First-principles data

r2SCAN meta-GGA run on PtS (space group P42/mmc) finished: E_f = -0.55 eV/atom [lab value: formation enthalpy = -81.6 kJ/mol (cooperite)]
DFT (PBE) run on Y5Si3 (space group P6_3/mcm) finished: mass per unit volume = 4.45 g cm⁻³, energy relative to competing phases = -43 meV per atom, cohesive energy per atom = 5.06 eV/atom, electronic DOS g(EF) = 0.58 per eV per atom [lab value: density = 4.46 g/cm³ (Mn5Si3 type)]
r2SCAN meta-GGA run on V3W2Si3 (space group P3) finished: V/N = 13.6 Å3/atom
VASP (PBEsol) run on BAs doped to 10^17.15 cm⁻³ with carbon and heat-treated at 700 °C following growth at 900 °C in 10^−1 bar of hydrogen with the anion chemical potential a fraction 0 of the way from the anion-poor to the anion-rich limit finished: base-10 logarithm of the hole concentration per cm³ = 17.10, acceptor level EA = 0.0424 eV, log10 of the compensating charge concentration in cm⁻³ = 12.79, dopant supersaturation = 0.125 eV